Calculated properties

MnPt14Ti in No. 123 | r²SCAN | formation energy from the elements: -0.38 eV per atom
MoSeTe in No. 160 | r2SCAN+rVV10 shifted to the HSE06 gap | theoretical E_onset − E_g: 0.51 eV | absorption threshold for vertical transitions at α = 10 μm⁻¹: 1.70 eV | absorption coefficient at 589 nm from direct transitions: 26 per μm | photovoltaic efficiency limit of a 0.5 μm film from direct optical transitions: 18.2 %
AgCo2Te4 in Fd-3m | r²SCAN | mean atomic volume: 23.5 Å³/atom
N3WY in No. 26 | r²SCAN | conduction-band effective mass: 0.76 m_0
Cu3Si2Zr in No. 12 | r²SCAN | bare conduction-electron plasma energy E_p: 3.98 eV | unscreened plasma energy (minimum over polarisation directions): 3.73 eV | lowest volume plasmon energy E_p: 17.63 eV | total solar absorptance of an opaque surface: 45 % | daylight transmittance of a 10 nm film: 23 % | spectral width of the indefinite-permittivity range: 0.00 eV
Cs2B2S3O13 in P21/c | r²SCAN | minimum B–O interatomic distance: 1.40 angstrom | minimum S–O interatomic distance: 1.43 angstrom | minimum Cs–O interatomic distance: 3.05 angstrom
Cl4H2KTl in No. 97 | r²SCAN | minimum H–Cl interatomic distance: 1.56 angstrom | minimum K–Cl interatomic distance: 3.29 angstrom | minimum Tl–Cl interatomic distance: 3.29 angstrom
MgS3Zn2 in No. 44 | r2SCAN shifted to the HSE06 gap | long-wavelength limit of the optical refractive index n_∞: 2.17 | optical dielectric constant: 4.72 | refractive index n (λ = 589 nm): 2.25 | long-wavelength Δn: 0.010 | birefringence at a wavelength of 589 nm: 0.012 | Abbe value: 21
AgLa2Rh3Sn4 in No. 115 | r²SCAN | absorptive part of the interband relative permittivity at 0.5 eV: 85 | absorptive part of the interband relative permittivity at 0.75 eV: 43 | absorptive part of the interband relative permittivity at 1 eV: 28 | absorptive part of the interband relative permittivity at 1.25 eV: 17 | absorptive part of the interband relative permittivity at 1.5 eV: 13 | absorptive part of the interband relative permittivity at 2 eV: 12
C17H13F4NO in No. 2 | r2SCAN+rVV10 shifted to the HSE06 gap | a-axis refractive index at 589 nm: 1.54 | principal index of refraction at λ = 589 nm with vibration direction 14° from c: 1.86 | RI at 589 nm (vibration direction 30° from b): 2.14
Pb6S5 in C2/m | r2SCAN+rVV10 | wavelength of the dip in reflectivity: 720 nm | reflectance at the dip: 34 %
BiCoLa4Sn in No. 63 | r²SCAN | bare conduction-electron plasma energy E_p: 2.32 eV | unscreened plasma energy (minimum over polarisation directions): 1.60 eV | lowest volume plasmon energy E_p: 10.93 eV | total solar absorptance of an opaque surface: 53 % | daylight transmittance of a 10 nm film: 29 % | spectral width of the indefinite-permittivity range: 0.00 eV
Br8Mg3Rb2 in No. 12 | r2SCAN+rVV10 | effective mass of holes in the b direction: 1.9 m_0 | hole effective mass at 2° from the c axis: 5.9 m_0 | hole eff. mass (2° from bc-plane normal): 16 m_0
Pb2MgNpO8 in Cmmm | r²SCAN | theoretical band gap E_g: 1.43 eV
In8Bi in I4/mmm | r²SCAN | orbital-resolved DOS at E_F for In 5s (eV⁻¹ per In atom): 0.12 | orbital-resolved DOS at E_F for In 5p (eV⁻¹ per In atom): 0.33 | orbital-resolved DOS at E_F for Bi 6s (eV⁻¹ per Bi atom): 0.042 | orbital-resolved DOS at E_F for Bi 6p (eV⁻¹ per Bi atom): 0.51
Ir5CuGa6 in P2/m | r²SCAN | V_zz(Cu): 4.40 ×10²¹ V/m² | asymmetry parameter of the electric field gradient at Cu: 0.51 | size of the Cu NMR quadrupolar coupling C_Q: 23.4 MHz | highest zero-field quadrupole resonance frequency of the Cu nuclei: 12.2 MHz